orthorhombic strontium terbium oxide SrTb₂O₄ [Pnma] by DFT-r2SCAN -> nearest-neighbour Tb–O distance 2.22 Å, nearest-neighbour Sr–O distance 2.62 Å
tetragonal copper indium gallium selenide Cu₂InGaSe₄ [I-4] by DFT-r2SCAN -> nearest-neighbour Cu–Se distance 2.41 Å, nearest-neighbour Ga–Se distance 2.44 Å, nearest-neighbour In–Se distance 2.61 Å
monoclinic Na₂Cu(NO₃)₄ [P2₁/c] by DFT-r2SCAN -> nearest-neighbour N–O distance 1.23 Å, nearest-neighbour Cu–O distance 1.95 Å, nearest-neighbour Na–O distance 2.36 Å
trigonal HfSeS [P3m1] by r2SCAN+rVV10 -> nearest-neighbour Hf–S distance 2.54 Å, nearest-neighbour Hf–Se distance 2.67 Å
monoclinic Ba₃WO₆ (tribarium tungstate) [C2/m] by DFT-r2SCAN -> nearest-neighbour W–O distance 1.93 Å, nearest-neighbour Ba–O distance 2.58 Å
tetragonal cesium manganese fluoride CsMnF₄ [P4/n] by r2SCAN+U -> nearest-neighbour Mn–F distance 1.83 Å, nearest-neighbour Cs–F distance 3.03 Å
hexagonal Y₂O₂(CN₂) (yttrium dioxymonocyanamide) [P6₃/mmc] by DFT-r2SCAN -> nearest-neighbour C–N distance 1.23 Å, nearest-neighbour Y–O distance 2.22 Å
monoclinic barium strontium telluride BaSr₅Te₆ [C2/m] by r2SCAN+rVV10 -> nearest-neighbour Sr–Te distance 3.30 Å, nearest-neighbour Ba–Te distance 3.43 Å
orthorhombic barium magnesium bismuth arsenide Ba₂MgBiAs [Cmc2₁] by r2SCAN+rVV10 -> nearest-neighbour Mg–As distance 2.73 Å, nearest-neighbour Mg–Bi distance 3.07 Å, nearest-neighbour Ba–As distance 3.21 Å
monoclinic cerium phosphide CeP₅ [P2₁/m] by DFT-r2SCAN -> shortest P–P distance 2.17 Å, nearest-neighbour Ce–P distance 3.01 Å
orthorhombic Sr₂PO₃N [Pnma] by DFT-r2SCAN -> nearest-neighbour P–O distance 1.57 Å, nearest-neighbour P–N distance 1.58 Å, nearest-neighbour Sr–O distance 2.45 Å
orthorhombic Ba₄YSbO₈ [Cmmm] by DFT-r2SCAN -> nearest-neighbour Sb–O distance 1.98 Å, nearest-neighbour Y–O distance 2.22 Å, nearest-neighbour Ba–O distance 2.52 Å